First-principles data

Ca2CrSbO6 (C2/m) | MACE-MPA-0+D3(BJ) (machine-learned potential) | lowest zone-center optical phonon frequency (negative if imaginary): 91.57 cm⁻¹
PbZnTe2 (R3m) | PET-OMat-S+D3(BJ) (machine-learned potential) | lowest zone-center optical phonon frequency (negative if imaginary): 21.88 cm⁻¹
ErSH (P-6m2) | SevenNet-l3i5 (machine-learned potential) | lowest zone-center optical phonon frequency (negative if imaginary): 187.6 cm⁻¹
rhombohedral H$_6$NiO$_3$F$_3$ (R3m) | PET-OMat-S (machine-learned potential) | lowest zone-center optical phonon frequency (negative if imaginary): 27.75 cm⁻¹
rhombohedral Ca$_2$Ni$_3$Ga (R$\bar{3}$m) | DFT (PBEsol) | lowest zone-center optical phonon frequency (negative if imaginary): 56.43 cm⁻¹
PbSrSc4O8 (P-31m) | DFT (PBEsol) | lowest zone-center optical phonon frequency (negative if imaginary): -109.8 cm⁻¹
monoclinic Hg$_4$SnTe$_4$Se (Cm) | PET-OMat-S+D3(BJ) (machine-learned potential) | lowest zone-center optical phonon frequency (negative if imaginary): 10.17 cm⁻¹
MgCuSe2 (P-6m2) | PET-MAD-S 1.6 (machine-learned potential) | lowest zone-center optical phonon frequency (negative if imaginary): 59.69 cm⁻¹
monoclinic CoSn$_2$Si$_2$ (C2/m) | MACE-MPA-0 (machine-learned potential) | lowest zone-center optical phonon frequency (negative if imaginary): 38.53 cm⁻¹
tetragonal Hf$_4$FeCu$_3$ (P4/mmm) | DFT (PBEsol) | lowest zone-center optical phonon frequency (negative if imaginary): 44.88 cm⁻¹
rhombohedral Sr$_2$NCl (R$\bar{3}$m), lattice parameters set to Ca$_2$NCl values | r2SCAN meta-GGA | lowest zone-center optical phonon frequency (negative if imaginary): 144.2 cm⁻¹
orthorhombic AlNbO$_4$ (P2$_1$2$_1$2), biaxially strained by -1% in the (100) plane | DFT (PBEsol) | lowest zone-center optical phonon frequency (negative if imaginary): 132.7 cm⁻¹ | mean high-frequency relative permittivity: 5.529 | long-wavelength index of refraction (isotropic average): 2.351
triclinic C$_{11}$H$_{15}$CuCl$_2$N$_2$O$_2$ (P1), at a pressure of 4 GPa | PET-MAD-S 1.6+D3(BJ) (machine-learned potential) | lowest zone-center optical phonon frequency (negative if imaginary): 49.85 cm⁻¹
CuCoSnS4 (Imma) | DFT (PBEsol) | lowest zone-center optical phonon frequency (negative if imaginary): 72.17 cm⁻¹
rhombohedral Ag$_6$TeO$_6$ (R$\bar{3}$) | SevenNet-0 (machine-learned potential) (remark: doubtful: it relaxed to a cell whose proportions differ from the given one's by over 8%) | lowest zone-center optical phonon frequency (negative if imaginary): 38.25 cm⁻¹
orthorhombic In$_3$SiN (Cmcm) | MACE-MPA-0 (machine-learned potential) | lowest zone-center optical phonon frequency (negative if imaginary): -51.09 cm⁻¹
In6As5Sb (P3m1) | MACE-MPA-0+D3(BJ) (machine-learned potential) | lowest zone-center optical phonon frequency (negative if imaginary): 22.45 cm⁻¹
tetragonal Ta$_2$NbGe$_2$ (P4/mbm) | MACE-MPA-0 (machine-learned potential) | lowest zone-center optical phonon frequency (negative if imaginary): 67.06 cm⁻¹
Sc6In2BN (P4/mmm) | SevenNet-0 (machine-learned potential) | lowest zone-center optical phonon frequency (negative if imaginary): 54.92 cm⁻¹
rhombohedral Mg$_2$Cd$_2$S$_3$Se (R3m) | PET-OMAD-S (machine-learned potential) | lowest zone-center optical phonon frequency (negative if imaginary): 35.15 cm⁻¹
monoclinic Ag$_2$ZnSiSe$_2$Te$_2$ (C2) | DFT (PBEsol) | lowest zone-center optical phonon frequency (negative if imaginary): 35.92 cm⁻¹
CdSbI (P21/m) | DFT-LDA | lowest zone-center optical phonon frequency (negative if imaginary): 15.19 cm⁻¹
trigonal In$_2$Al$_6$N$_5$As$_3$ (P3m1) | PET-OMAD-S (machine-learned potential) | lowest zone-center optical phonon frequency (negative if imaginary): 18.01 cm⁻¹
monoclinic HgScAlSe$_2$Te$_2$ (C2) | MACE-MPA-0+D3(BJ) (machine-learned potential) | lowest zone-center optical phonon frequency (negative if imaginary): 31.44 cm⁻¹